Simulation summary

Task: estimate the PET-OMAD-S (machine-learned potential) result for the (001) surface of Sc₃Zn₄Al₂ intermetallic (C2/m) (21.8 Å thick film).
Answer: specific surface energy 1.28 J m-2

Task: estimate the r2SCAN meta-GGA result for the (010) surface of molybdenum nickel boride (MoNiB₂) (P2₁/m) (4.5 Å thick film).
Answer: mean nearest-neighbour distance 1.948 Å, geometric slab thickness excluding atomic radii 3.234 Å and separation of the closest pair of atoms 1.691 Å

Q: What does HSE06 hybrid DFT give for barium titanium nickel phosphide (BaTiNiP₂) (I4̄m2) (remark: doubtful: the k-points may have missed a band edge, or a crossing of bands)?
A: The calculated largest energy gap near the Fermi level is 0.469 eV and the calculated energy separation between the highest filled and lowest empty states is 0.469 eV.

Task: estimate the mBEEF result for neutral antisite Ag on the La sublattice in lanthanum nickel silver silicide (La₂Ni₃AgSi₄) (P4̄m2) (simulation box of 30 atoms).
Answer: D(E) averaged from about 0.4 eV below to about 0.4 eV above E_F 0.480 states/eV per atom

Q: What does SG4 give for the (010) surface of Sc₆Cu₅Zn intermetallic (Cmmm) (13.7 Å thick film)?
A: The vacuum work function is 3.50 eV.

Q: What does DFT (PBEsol) give for a W substitutional on Nb in Heusler NbCo₂Al (Fm3̄m) (1 out of 8)?
A: The energy of substitution is 0.90 eV.

Task: estimate the vdW-DF3-opt1 result for Hf₆FeNi intermetallic (C2/m).
Answer: D(E) averaged from about 0.4 eV below to about 0.4 eV above E_F 1.073 states/eV per atom

Task: estimate the r2SCAN meta-GGA result for a Ca substitutional on Pd in Cu3Au-type Pd₃Sn (1 out of 24) (remark: doubtful).
Answer: energy of substitution 0.08 eV

Q: What does r2SCAN meta-GGA give for Co₂Rh₃NiAl₆ intermetallic (Immm) (remark: doubtful: the average over energy may be far from the value at the Fermi level itself, and can even change the other way)?
A: The D(E) averaged from about 0.4 eV below to about 0.4 eV above E_F is 0.455 states/eV per atom.

Q: What does DFT (PBEsol) give for the (100) surface of Al3 As2 P1 (Cmc2₁) (11.9 Å thick film)?
A: The calculated E_g is 1.58 eV.

Q: What does r2SCAN+SOC give for a neutral C vacancy (next to 3 Hf and 3 Sc) in Sc3HfSn2C2 (P3m1) (32-atom cell, from the pure elements) (remark: doubtful: it includes the strain energy of another functional's geometry)?
A: The E_form is 3.16 eV.

Task: estimate the HSE06 hybrid DFT result for the (112̄0) surface of rubidium potassium iodide (RbK₂I₃) (P3̄m1) (12.6 Å thick film).
Answer: calculated minimum direct energy gap 4.346 eV